Calculated properties

formula  symmetry  method  average volume per atom [Å3/atom]
InGa5N6 (indium gallium nitride)  #156  DFT (r2SCAN)  12.1
ordered Ge1.5Si1.5N4  #44  DFT (PBE)  9.3